Computed values

compound & system & theory & remark & result \\
\hline
a-In–Ga–Zn–O with cation ratio In:Ga:Zn = 2:1:3 & O atom (neighbours Ga at 1.85 Å (which has 4 O), In at 2.22 Å (5 O), In at 2.34 Å (6 O)), sample 1, generated by quenching, no defect introduced, smeared by 1 eV, energy axis anchored to the peak position measured for ZnO & r²SCAN with a full core hole & such values missed their lab check; a learned potential made the glass & onset of the O K-edge absorption (where the cross-section reaches 0.25 Mb) 531.28 eV; centroid of the O K-edge absorption (over 528 to 548 eV) 538.17 eV; peak energy of the O K-edge absorption (1st of 4 peaks) 532.7 eV; peak energy of the O K-edge absorption (2nd of 4 peaks) 537.2 eV; peak energy of the O K-edge absorption (3rd of 4 peaks) 538.7 eV; peak energy of the O K-edge absorption (4th of 4 peaks) 544.5 eV \\
InGaZnO4 in a low-density amorphous state at 5.24 g/cm³ & O atom (neighbours Zn at 1.87 Å (which has 3 O), Zn at 1.92 Å (4 O), Zn at 1.92 Å (4 O)), sample 8, generated by quenching, no defect introduced, smeared by 1 eV, energy axis anchored to the peak position measured for ZnO & r²SCAN with a full core hole & such values missed their lab check; a learned potential made the glass & onset of the O K-edge absorption (where the cross-section reaches 0.25 Mb) 531.22 eV; centroid of the O K-edge absorption (over 528 to 548 eV) 538.28 eV; peak energy of the O K-edge absorption (1st of 4 peaks) 534.2 eV; peak energy of the O K-edge absorption (2nd of 4 peaks) 537.5 eV; peak energy of the O K-edge absorption (3rd of 4 peaks) 539.1 eV; peak energy of the O K-edge absorption (4th of 4 peaks) 545.6 eV \\
amorphous In-Ga-Zn oxide (In:Ga:Zn = 3:2:1) & O atom (of those within 4 Å) whose 1s level changes most at an O vacancy (charge 0) & LAK with a full core hole on r²SCAN geometries & such values missed their lab check; a learned potential made the glass; some sites may ionize in a larger cell; some sites aren't minima in HSE06; some sites include a lasting rearrangement of the glass & onset of the O K-edge absorption (where the cross-section reaches 0.25 Mb, with 1 eV broadening, calibrated to ZnO's measured peak, mean over 32 sites) 531.63 eV; onset of the O K-edge absorption (where the cross-section reaches 0.25 Mb, with 1 eV broadening, calibrated to ZnO's measured peak, lowest of 32 sites) 530.18 eV; onset of the O K-edge absorption (where the cross-section reaches 0.25 Mb, with 1 eV broadening, calibrated to ZnO's measured peak, highest of 32 sites) 532.87 eV; scatter (1σ) of the onset of the O K-edge absorption (over 32 sites) 0.61 eV; onset of the O K-edge absorption (where the cross-section reaches 0.25 Mb, with 1 eV broadening, calibrated to ZnO's measured peak, mean over the 7 sites where it's bonded to 2 In and 1 Ga) 531.66 eV; onset of the O K-edge absorption (where the cross-section reaches 0.25 Mb, with 1 eV broadening, calibrated to ZnO's measured peak, mean over the 3 sites where it's bonded to 3 In) 530.83 eV \\
a-In–Ga–Zn–O with cation ratio In:Ga:Zn = 1:4:1 & O atom (neighbours Ga at 1.83 Å (which has 4 O), Ga at 1.86 Å (3 O), In at 2.21 Å (6 O); 2.3 Å from the defect) at an O vacancy (charge 0; the missing O was bonded to 3 Ga; nearest metals Ga at 1.6 Å, Ga at 1.7 Å, Ga at 2.4 Å, Ga at 2.8 Å and Ga at 3.2 Å), broadened by 1 eV, energy scale aligned to the experimental peak of ZnO & r²SCAN with a full core hole & such values missed their lab check; a learned potential made the glass & onset of the O K-edge absorption (where the cross-section reaches 0.25 Mb) 532.06 eV; centroid of the O K-edge absorption (over 528 to 548 eV) 538.53 eV; peak energy of the O K-edge absorption (1st of 4 peaks) 533.7 eV; peak energy of the O K-edge absorption (2nd of 4 peaks) 535.0 eV; peak energy of the O K-edge absorption (3rd of 4 peaks) 539.3 eV; peak energy of the O K-edge absorption (4th of 4 peaks) 543.2 eV \\
amorphous oxide of In and Ga in the atomic ratio 1:1 & O atom (neighbours Ga at 2.00 Å (which has 6 O), Ga at 2.01 Å (5 O), In at 2.09 Å (4 O), In at 2.36 Å (6 O)), sample 6, generated by quenching, no defect introduced, smeared by 1 eV, energy axis anchored to the peak position measured for ZnO & r²SCAN with a full core hole & such values missed their lab check; a learned potential made the glass & onset of the O K-edge absorption (where the cross-section reaches 0.25 Mb) 531.80 eV; centroid of the O K-edge absorption (over 528 to 548 eV) 538.34 eV; peak energy of the O K-edge absorption (1st of 2 peaks) 534.4 eV; peak energy of the O K-edge absorption (2nd of 2 peaks) 538.2 eV \\
amorphous oxide of Ga and Zn in the atomic ratio 5:1 & O atom (neighbours Ga at 1.87 Å (which has 4 O), Ga at 1.95 Å (5 O), Ga at 2.02 Å (5 O)), sample 8, generated by quenching, no defect introduced, smeared by 1 eV, energy axis anchored to the peak position measured for ZnO & r²SCAN with half a core hole & such values missed their lab check; a learned potential made the glass & onset of the O K-edge absorption (where the cross-section reaches 0.25 Mb) 532.68 eV; centroid of the O K-edge absorption (over 528 to 548 eV) 539.23 eV; peak energy of the O K-edge absorption (1st of 3 peaks) 534.7 eV; peak energy of the O K-edge absorption (2nd of 3 peaks) 541.4 eV; peak energy of the O K-edge absorption (3rd of 3 peaks) 546.3 eV \\
Ga2O3 in the amorphous phase & O atom (neighbours Ga at 1.92 Å (which has 4 O), Ga at 2.00 Å (4 O), Ga at 2.01 Å (5 O), Ga at 2.34 Å (5 O); 2.07 Å from the defect) at an O vacancy (charge +2; the missing O was bonded to 3 Ga; nearest metals Ga at 1.7 Å, Ga at 2.1 Å, Ga at 2.8 Å, Ga at 3.1 Å and Ga at 3.6 Å), broadened by 1 eV, energy scale aligned to the experimental peak of ZnO & r²SCAN with half a core hole & such values missed their lab check; a learned potential made the glass; includes a lasting rearrangement of the glass & onset of the O K-edge absorption (where the cross-section reaches 0.25 Mb) 532.68 eV; centroid of the O K-edge absorption (over 528 to 548 eV) 538.68 eV; peak energy of the O K-edge absorption (1st of 2 peaks) 534.3 eV; peak energy of the O K-edge absorption (2nd of 2 peaks) 538.7 eV \\
amorphous oxide of Ga and Zn in the atomic ratio 1:1 & O atom (neighbours Ga at 1.87 Å (which has 4 O), Ga at 1.93 Å (3 O), Zn at 2.10 Å (4 O); 2.94 Å from the defect) at an O vacancy (charge 0; the missing O was bonded to 2 Ga and 1 Zn; nearest metals Ga at 1.2 Å, Ga at 1.6 Å, Zn at 2.1 Å, Zn at 2.8 Å and Ga at 3.2 Å), broadened by 1 eV, energy scale aligned to the experimental peak of ZnO & r²SCAN with a full core hole & such values missed their lab check; a learned potential made the glass & onset of the O K-edge absorption (where the cross-section reaches 0.25 Mb) 532.25 eV; centroid of the O K-edge absorption (over 528 to 548 eV) 538.46 eV; peak energy of the O K-edge absorption (1st of 3 peaks) 534.7 eV; peak energy of the O K-edge absorption (2nd of 3 peaks) 537.7 eV; peak energy of the O K-edge absorption (3rd of 3 peaks) 539.5 eV \\
amorphous oxide of In and Zn in the atomic ratio 1:3 & O atom (neighbours Zn at 2.06 Å (which has 3 O), In at 2.12 Å (5 O), In at 2.17 Å (5 O), In at 2.33 Å (6 O); 2.72 Å from the defect) at an O vacancy (charge 0; the missing O was bonded to 1 In and 3 Zn; nearest metals Zn at 1.6 Å, Zn at 1.8 Å, Zn at 1.8 Å, In at 2.6 Å and Zn at 3.1 Å), broadened by 1 eV, energy scale aligned to the experimental peak of ZnO & LAK with a full core hole on r²SCAN geometries & such values missed their lab check; a learned potential made the glass & onset of the O K-edge absorption (where the cross-section reaches 0.25 Mb) 531.17 eV; centroid of the O K-edge absorption (over 528 to 548 eV) 538.25 eV; peak energy of the O K-edge absorption (1st of 3 peaks) 532.8 eV; peak energy of the O K-edge absorption (2nd of 3 peaks) 535.9 eV; peak energy of the O K-edge absorption (3rd of 3 peaks) 540.7 eV \\